Calculated properties

r2SCAN+rVV10 run on TiSnAs2Se2 (space group Imm2, orthorhombic), on the lattice of TiSnAs2Te2 finished: near-Fermi-level density of states (DOS, window half-width ≈ 0.2 eV) = 0.738 states/eV per atom
PW91 run on Ni2CoPd (space group P-6m2, hexagonal) finished: near-Fermi-level density of states (DOS, window half-width ≈ 0.2 eV) = 1.268 states/eV per atom, mean magnitude of the group velocity on the Fermi surface = 2.699 10⁵ m/s, spin polarization near the Fermi level = -70.97 %, highest spin magnetic moment among all atomic sites = 1.836 μ_B
MS2 run on Rh2As (space group Fm-3m, cubic) finished: near-Fermi-level density of states (DOS, window half-width ≈ 0.2 eV) = 0.338 states/eV per atom, mean magnitude of the group velocity on the Fermi surface = 8.302 10⁵ m/s
r2SCAN+D3(BJ) run on MgCuPI (space group R3m, rhombohedral) finished: near-Fermi-level density of states (DOS, window half-width ≈ 0.2 eV) = 0.499 states/eV per atom, mean magnitude of the group velocity on the Fermi surface = 3.800 10⁵ m/s, spin polarization near the Fermi level = -57.85 %, highest spin magnetic moment among all atomic sites = 0.120 μ_B
DFT (PBE) run on Ni4AgCuSn2 (space group P4/mmm), -3% biaxial strain in the (100) plane, other dimensions held finished: near-Fermi-level density of states (DOS, window half-width ≈ 0.2 eV) = 0.544 states/eV per atom, elastic strain energy = 28.37 meV per atom, direction-averaged in-plane stress σip (positive for tension) = -11.57 GPa
DFT (r2SCAN) run on SrZn2Sb2 (space group P-3m1, trigonal) (remark: doubtful) finished: near-Fermi-level density of states (DOS, window half-width ≈ 0.2 eV) = 0.020 states/eV per atom
DFT (PBEsol) run on orthorhombic CrB finished: near-Fermi-level density of states (DOS, window half-width ≈ 0.2 eV) = 0.669 states/eV per atom, mean magnitude of the group velocity on the Fermi surface = 3.397 10⁵ m/s
rev-vdW-DF2 run on TaMoSe2Te2 (space group P-6m2), +2.4% uniaxial strain along [1-100], other dimensions held finished: near-Fermi-level density of states (DOS, window half-width ≈ 0.2 eV) = 0.572 states/eV per atom, elastic strain energy = 5.465 meV per atom, uniaxial stress (tension positive) = 3.107 GPa
DFT (PBE) run on Ag3Mo (space group Fm-3m) (remark: not the ground state) finished: near-Fermi-level density of states (DOS, window half-width ≈ 0.2 eV) = 1.237 states/eV per atom, mean magnitude of the group velocity on the Fermi surface = 1.574 10⁵ m/s, spin polarization near the Fermi level = 60.40 %, elastic constant C11 = 115.9 GPa, elastic constant C12 = 125.7 GPa, elastic constant C44 = 81.10 GPa
WC run on TiNb2N3 (space group I4/mmm, tetragonal) finished: near-Fermi-level density of states (DOS, window half-width ≈ 0.2 eV) = 0.466 states/eV per atom
DFT (r2SCAN) run on SnSi2 (space group Fm-3m, cubic), at 3 GPa finished: near-Fermi-level density of states (DOS, window half-width ≈ 0.2 eV) = 0.519 states/eV per atom, mean magnitude of the group velocity on the Fermi surface = 12.47 10⁵ m/s
DFT (r2SCAN) run on ordered Ta0.5Nb0.5N (space group P-6m2, hexagonal), -2.4% biaxial strain in the (0001) plane finished: near-Fermi-level density of states (DOS, window half-width ≈ 0.2 eV) = 0.042 states/eV per atom
DFT (LDA) run on Hg3SiTe (space group Pmmm, orthorhombic) (remark: doubtful) finished: near-Fermi-level density of states (DOS, window half-width ≈ 0.2 eV) = 0.282 states/eV per atom
PW91 run on YAu4In (space group F-43m, cubic) (remark: doubtful) finished: near-Fermi-level density of states (DOS, window half-width ≈ 0.2 eV) = 0.151 states/eV per atom
DFT (PBE) run on HgSiNBi (space group P3m1) finished: near-Fermi-level density of states (DOS, window half-width ≈ 0.2 eV) = 0.169 states/eV per atom, mean magnitude of the group velocity on the Fermi surface = 3.073 10⁵ m/s, Voigt–Reuss–Hill shear modulus = 14.76 GPa, E_VRH = 40.36 GPa, elastic constant C11 = 83.70 GPa, elastic constant C12 = 38.87 GPa
DFT (PBEsol) run on Ba2FeNbO6 (space group P4/mmm, tetragonal) finished: near-Fermi-level density of states (DOS, window half-width ≈ 0.2 eV) = 0.255 states/eV per atom, spin polarization near the Fermi level = -43.55 %, highest spin magnetic moment among all atomic sites = 3.302 μ_B, Voigt–Reuss–Hill shear modulus = 89.99 GPa, E_VRH = 222.8 GPa, elastic constant C11 = 308.7 GPa